Computed values

TaMn3B4O12 (R32)
functional: PBE+U
formation energy per atom: -2.5 eV per atom

PbSnSTe (R3m, no. 160)
functional: LDA
formation energy per atom: -0.4 eV per atom